At the PBEsol level, the (100) surface of LaCuNiGe2 (I-4m2) (6.3 Å film) shows a specific surface energy of 1.5 J/m².
According to PBEsol, a (001)-oriented surface of NaCl-type UAs (film thickness 11.4 Å) has a specific surface energy of 1.1 J/m².